We ran hybrid DFT (HSE06) on Pb₃ZrHf₂O₉ (Cm) and found that its theoretical lowest direct bandgap is 4.120 eV. When Sb2Sc2Se3Te3 (R3m) (-1.5% biaxial strain in the (0001) plane, other dimensions held) is calculated with r2SCAN+D3(BJ), the theoretical lowest direct bandgap is 0.800 eV. When W₂ZrS₅Te (Cm) is calculated with DFT (LDA), the theoretical lowest direct bandgap is 0.361 eV. When SO2Cl2 (Fdd2) (at 1 GPa) is calculated with HSE06+D3, the theoretical lowest direct bandgap is 5.929 eV. When B3 aluminium antimonide is calculated with DFT (r2SCAN), the theoretical lowest direct bandgap is 2.033 eV. Experiment gives it a smallest direct gap of 2.22 eV (single crystal, 300 K, p-type, electroreflectance). When Ag₂Li₂TiS₄ (I4̄2m) (uniaxial strain ∥ [001]: +2%) is calculated with WC, the theoretical lowest direct bandgap is 2.030 eV. When Ca₂AsH (P4/nmm) is calculated with PBEsol+SOC, the theoretical lowest direct bandgap is 1.362 eV. We ran hybrid DFT (HSE06) on Na₂SiS₃ (Cmc2₁) and found that its theoretical lowest direct bandgap is 4.327 eV. When LuInH₄F₂ (I4/mmm) is calculated with DFT (PBEsol), the theoretical lowest direct bandgap is 2.969 eV. When C3H7AsO2 (P-1) is calculated with DD-PBE0, the theoretical lowest direct bandgap is 7.500 eV. We ran DFT (PBEsol) on Cs₂SrTe₂ (Ibam) and found that its theoretical lowest direct bandgap is 2.323 eV. We ran HSE12 on elemental sulfur (Pnnm) and found that its theoretical lowest direct bandgap is 3.751 eV.